InSbSeTe$_{2}$ (space group R$\bar{3}$m), R$\bar{3}$m ordering, 0% unlike pairs by r2SCAN+D3(BJ) -> configurational energy relative to the ordered R$\bar{3}$m structure containing 33% unlike pairs 7.546 meV/atom